First-principles data

Formula & Theory & Remark & Between-sample standard deviation of the +1/-1 thermodynamic transition level, with each charge state at its energetically most favorable site and the -1 state restricted to the hydride [eV] \\
\hline
H interstitial in an amorphous In-Si mixed oxide (In:Si = 14:1 by moles of metal) & r2SCAN & a learned potential made the glass; not checked against measurements; the RPA puts such levels lower in energy & 0.14 \\